{"compound": "Ge3S5Se", "space_group": "#156", "method": "PET-OMat-S+D3(BJ) (machine-learned potential)", "bulk elastic modulus [GPa]": 44}
{"compound": "Cd2ZnF6", "space_group": "#71", "method": "HSE06@PBE", "computed lowest direct bandgap [eV]": 5.370}
{"compound": "gallium monosulfide", "system": "2D sheet, +1% in-plane uniaxial strain perpendicular to the shortest lattice vector, other dimensions fixed", "method": "r2SCAN", "ionization energy [eV]": 6.49}
{"compound": "ordered Cd0.75Zn0.25Te", "space_group": "#215", "method": "PBEsol", "ρ_calc [g/cc]": 5.822, "⟨d_NN⟩ [angstrom]": 2.708, "lattice parameter along the a axis [angstrom]": 6.386, "mean Te-site bond distance (CN = 4) [angstrom]": 2.767}
{"compound": "ordered ZnS0.5Se0.5", "space_group": "#115", "system": "+2% (001) biaxial strain", "method": "PBE", "lattice parameter along the a axis [angstrom]": 4.033, "c lattice constant [angstrom]": 5.460, "ρ_calc [g/cc]": 4.520, "⟨d_NN⟩ [angstrom]": 2.416, "minimum first-shell distance around S [angstrom]": 2.396, "first-shell S bond distance (max.) [angstrom]": 2.396}
{"compound": "elpasolite cesium lithium lanthanum chloride", "method": "LDA", "cell volume per atom [Å3/atom]": 27.9}
{"compound": "Hf2ZrC3", "space_group": "I4/mmm", "method": "PBEsol", "ΔE_f [eV atom⁻¹]": -0.98}
{"compound": "ScB3N4", "space_group": "Imm2", "method": "rVV10", "cell volume per atom [Å3/atom]": 9.7}